Simulation summary

| Compound | Space group | Case | Method | Result |
|---|---|---|---|---|
| Sm2Ge2O7 | No. 14 | temperature: 300 | Boltzmann equation in r2SCAN | average frequency-normalised phonon broadening at room temperature at the r2SCAN level 2.1 %; fraction of the phonon thermal conductivity carried by interband tunneling at room temperature (r2SCAN BTE) 18 % |
| HfPtSi | No. 216 | - | r²SCAN | E_form -1.11 eV per atom |